{"compound": "zinc tin arsenide", "space_group": "R3m", "method": "LDA", "transverse speed of sound in a polycrystal [km/s]": 2.234, "elastic Debye temperature [K]": 254.7, "measured": "ZnSnAs2 (I-42d): transverse speed of sound 2.49 km/s; ZnSnAs2 (chalcopyrite, I-42d): Debye temperature 271 K (calorimetric, 0 K value, low-temperature specific heat)"}
{"compound": "BiSbSeTe2", "system": "2D form", "method": "GGA-PBEsol", "lowest optical phonon at the zone centre (negative if imaginary) [cm⁻¹]": 45.99}
{"compound": "Ge3Ni3PtSi", "space_group": "Pm", "method": "PET-OMat-S (machine-learned potential)", "formation energy [eV/atom]": -0.4}
{"compound": "BaO6SnSrZr", "space_group": "F-43m", "system": "+3% strain along the [001] axis, no transverse cell relaxation", "method": "GGA-PBEsol", "mean distance to the nearest neighbour [Å]": 2.240, "shortest distance from Zr to its first shell of neighbours [Å]": 2.069, "longest distance from Zr to its first shell of neighbours [Å]": 2.124}